First-principles data

Calculations on gaseous BCl3(py) (name: trichloro(pyridine)boron) with G0W0@ωB97X-D3(BJ)//ωB97X-D3(BJ) (remark: not checked against measurements) yield an electron binding energy of occupied level 23, numbered downward from the highest with degenerate levels taken together of 31.2 eV. With r2SCAN ΔSCF on r2SCAN+rVV10 geometries, we obtain for a surface W atom (bonded to H and 10 W; level with the adsorbate-free surface's top heavy atom) beside intact adsorbed ZrCp(NMe2)3 on clean W(110) (coverage = 0.88/nm2) (remark: its lab check passed, but had no case like this; partly dissociated, with a bond stretched by over 18%) a BE(W 4f7/2) relative to the Fermi edge with single-line experimental calibration of 31.14 eV, a XPS chemical shift of W 4f7/2 from the substrate component of -0.25 eV, a ΔBE_initial(W 4f7/2) vs. substrate peak of -0.10 eV and a relaxation contribution to the W 4f7/2 chemical shift with respect to the substrate peak of -0.15 eV. Calculations on Ti in place of Si at the coincident-lattice interface between the Si-terminated (111) face of NiSi2 and the O-terminated (0001) face of α-quartz SiO2 (area per solute 0.88 nm², supercell with 7:4 surface cells, rotation angle 19.1°, in-plane strains in SiO2 of 2.4% and 2.4%) with PBEsol (remark: the same calculation in r2SCAN missed its lab check; an idealized interface, with no sites tried inside the SiO2; the partner has distorted; the conductor would break within itself first; the bare oxygen-rich face may have a lower form) yield a Rice-Wang change in cleavage work per impurity atom (negative when embrittling), impurity left on the NiSi2 side of the cleaved interface of -0.43 eV. Calculations on a vacancy–hydrogen defect pair (V(O)–H(i)) in hafnium zirconate (HfZrO4) (space group Pc) (at an O site coordinated by 2 Hf and 1 Zr (mean distance 2.11 Å), magnetic moment 0 μB in charge state +3 and 1 μB in charge state +2) with HISS (remark: one charge is never the lowest (negative U); the pair isn't bound at some charges; such values missed their lab check) yield an energy released on relaxing charge state +3 from the equilibrium geometry of charge state +2 to its own of 1.29 eV, a dimensionless Huang–Rhys coupling constant S for the defect relaxing in charge state +3 from its charge +2 geometry of 43, a ħω_eff, charge state q = +3, along the +3/+2 configuration coordinate of 26 meV, an energy released on relaxing charge state +2 from the equilibrium geometry of charge state +3 to its own of 1.28 eV, a dimensionless Huang–Rhys coupling constant S for the defect relaxing in charge state +2 from its charge +3 geometry of 41 and a ħω_eff, charge state q = +2, along the +3/+2 configuration coordinate of 26 meV. With r²SCAN, we obtain for a Zn atom (bonded to 4 O; 3.84 Å from the defect) at an O vacancy holding one H (charge +1; as H on metal; the missing O was bonded to 3 In and 1 Zn; nearest metals In at 2.0 Å, Zn at 2.3 Å, In at 2.4 Å, In at 2.5 Å and Zn at 2.8 Å) in amorphous multicomponent oxide with In, Ga and Zn cations in a mole ratio of 2:1:3 (remark: such values missed their lab check; a learned potential made the glass) a ⁶⁷Zn NQCC (C_Q) of 43.8 MHz and an EFG tensor asymmetry of 0.14. Calculations on an O atom (bonded to 4 Zn; 3.21 Å from the defect) at an O vacancy holding one H (charge -1; as H on metal; the missing O was bonded to 1 Ga and 2 Zn; nearest metals Ga at 1.5 Å, Zn at 1.5 Å, Zn at 1.9 Å, Zn at 3.1 Å and Zn at 3.2 Å) in a-GaZnO (Ga:Zn = 1:5) with LAK on r2SCAN geometries (remark: such values missed their lab check; a learned potential made the glass; it may ionize in a larger cell; metals trap two of the electrons, and in HSE06 such forms are almost never as stable as charge +1) yield a ¹⁷O quadrupole coupling C_Q (eQV_zz/h) of 1.68 MHz. With RPBE//rev-vdW-DF2, we obtain for the reaction Rh(C2H4)2(acac)* → Rh(CH3C(O)CHC(CH2)O)(C2H4)2* + H* on Rh(211) precovered with 7.9 NH per nm² (1.78 nm² cell, acac: acetylacetonate) (remark: it binds differently on the clean surface) a transition-state energy relative to that on the clean surface, both referenced to the gas phase of 1.44 eV. Calculations on B_Si at the Σ5 (310)[001] STGB in diamond-cubic Si (substituting on the most compressed Si site, charge -1, one solute atom per 0.94 nm²) with r²SCAN (remark: not checked against measurements; no finite-size charge correction) yield an energy change on moving the solute from a substitutional site in bulk Si to the segregation site of -0.19 eV. With r2SCAN+rVV10 + harmonic transition-state theory on rescaled r2SCAN geometries and vibrations, we obtain for migration of the argon interstitial in cobalt disilicide (CoSi2) (space group Fm-3m) (lowest-energy state has Ar occupying a Co site with that Co displaced, Ar partial pressure 1 bar, assuming dilute solution and no compound) (remark: not checked against measurements; the small cell strains the saddle, raising its energy; one saddle of the network is mostly a move of host atoms, with an assumed prefactor; an unconverged hop may be higher; a lower path may have been missed) a log10 permeability in atoms/(m·s) at 100 °C of -126.4, a log10 permeability in atoms/(m·s) at 400 °C of -62.9 and a log10 permeability in atoms/(m·s) at 800 °C of -33.4. Calculations on Lu on Hf's site next to Si on Hf's site in monoclinic HfO2 (space group P21/c) (charge 0, spin 1/2, about C1 symmetry, nucleus: O with 3 Hf at 2.05 to 2.12 Å, 2.72 Å from the atom with the most spin) with r2SCAN on HSE06 geometries (remark: a lower, rearranged state exists; in a test radical the isotropic part was over 25% off the all-electron value) yield a ¹⁷O hyperfine coupling (A_xx + A_yy + A_zz)/3 of -4.55 MHz and a ¹⁷O anisotropic hfi parameter (A∥ − a)/2 of -3.33 MHz. Calculations on the ligand transfer F* + SiCl4 → Cl* + SiFCl3, which hands Cl to a top Zr atom (originally bonded to 6 F; already with 1 Cl in place of as many F) on β-ZrF4(100) (1.54 nm² cell) with RPBE//r2SCAN+rVV10 (remark: not checked against measurements) yield a binding energy of the reactant on the surface before reaction (negative if bound) of 0.67 eV, a net reaction energy including product desorption, relative to the separated reactants of 0.47 eV, a reaction energy before product desorption, relative to the separated reactants of 0.94 eV and an E_des of the gaseous product of -0.48 eV. With HSE06, we obtain for an arsenic–tin defect pair (AsSi–SnSi) in α-quartz silicon(IV) oxide (charge 0, spin 1/2, about C1 symmetry, nucleus: O with 1 As at 1.74 Å and 1 Sn at 1.93 Å, 1.74 Å from the atom with the most spin) (remark: this charge is never the stable one) a ¹⁷O hyperfine coupling (A_xx + A_yy + A_zz)/3 of -11.8 MHz, a ¹⁷O anisotropic hfi parameter (A∥ − a)/2 of -5.49 MHz, an eQV_zz/h at the ¹⁷O nucleus of -7.88 MHz, an asymmetry parameter of the electric-field-gradient (EFG) tensor of 0.57, an atomic spin population (Voronoi partitioning) of 0.028 electrons and a PAW-sphere s spin population of the atom of 0.001 electrons.